Simulation summary

Within rev-vdW-DF2, hexagonal GeSb2Te4 (R-3m) (remark: doubtful) is found to have a DOS within ~0.2 eV of EF of 0.310 states/eV per atom.
Within TPSS, NaS (F-43m) is found to have a DOS within ~0.2 eV of EF of 3.032 states/eV per atom and an avg. Fermi velocity vF of 1.156 10⁵ m/s.
SnGeSe4 (Cmmm) was studied in r2SCAN, where its DOS within ~0.2 eV of EF equals 0.346 states/eV per atom.
BaSrFeBiO6 (F-43m) was studied in r2SCAN (remark: not the ground state; doubtful), where its DOS within ~0.2 eV of EF equals 0.062 states/eV per atom and its spin polarization around the Fermi energy equals 45.12 %.
MnO (P4_2/mmc) was studied in PBEsol (remark: not the ground state), where its DOS within ~0.2 eV of EF equals 0.532 states/eV per atom, its avg. Fermi velocity vF equals 2.623 10⁵ m/s, its spin polarization around the Fermi energy equals -21.97 % and its maximum site-projected spin moment equals 3.123 μ_B. Experimentally, MnO (Fm-3m) has an ordered moment of 4.79 μB (for Mn).
VNbO4 (P-4m2) (at 6 GPa) was studied in SCAN, where its DOS within ~0.2 eV of EF equals 0.041 states/eV per atom, its spin polarization around the Fermi energy equals 67.06 % and its maximum site-projected spin moment equals 1.817 μ_B.
Fe4CoNi3 (P4mm) (+2.4% biaxial strain in the (100) plane) was studied in PBEsol, where its DOS within ~0.2 eV of EF equals 1.012 states/eV per atom, its spin polarization around the Fermi energy equals -50.09 %, its maximum site-projected spin moment equals 2.539 μ_B, its strain-induced change in total energy equals 15.06 meV atom⁻¹ and its avg. in-plane stress (+ = tension) equals 9.430 GPa.
Within LDA, ScGe2GaTe5 (P3m1) (on the lattice of ScGe2SbTe5) is found to have a DOS within ~0.2 eV of EF of 0.372 states/eV per atom.
hexagonal MoP (-1.2% biaxial strain in the (0001) plane) was studied in PBEsol, where its DOS within ~0.2 eV of EF equals 0.362 states/eV per atom, its avg. Fermi velocity vF equals 6.597 10⁵ m/s, its strain-induced change in total energy equals 5.310 meV atom⁻¹ and its avg. in-plane stress (+ = tension) equals -4.883 GPa.
Within TPSS, Cd2STe (R-3m) is found to have a DOS within ~0.2 eV of EF of 0.225 states/eV per atom and an avg. Fermi velocity vF of 5.186 10⁵ m/s.
Within LDA, NbMoS3Se (P3m1) (at 1.5 GPa) is found to have a DOS within ~0.2 eV of EF of 0.458 states/eV per atom.
Within r2SCAN, TaWC (P3m1) is found to have a DOS within ~0.2 eV of EF of 0.316 states/eV per atom and an avg. Fermi velocity vF of 6.983 10⁵ m/s.
Within WC, Mo2SbS2 (P21/m) (-3% biaxial strain in the (001) plane) is found to have a DOS within ~0.2 eV of EF of 0.331 states/eV per atom.
Within PBEsol+SOC, B2 NiMn (Pm-3m) (at 1.5 GPa) is found to have a DOS within ~0.2 eV of EF of 0.762 states/eV per atom, an avg. Fermi velocity vF of 2.942 10⁵ m/s and a maximum site-projected spin moment of 3.364 μ_B.
Within PBEsol, MnFeGaAs (P2_1) (+1.5% biaxial strain in the (010) plane) is found to have a DOS within ~0.2 eV of EF of 0.663 states/eV per atom, a spin polarization around the Fermi energy of -58.00 %, a maximum site-projected spin moment of 2.002 μ_B, a strain-induced change in total energy of 4.707 meV atom⁻¹ and an avg. in-plane stress (+ = tension) of 3.970 GPa.
Within r2SCAN, Ca2ZnGe3H2 (Pm) is found to have a DOS within ~0.2 eV of EF of 0.014 states/eV per atom.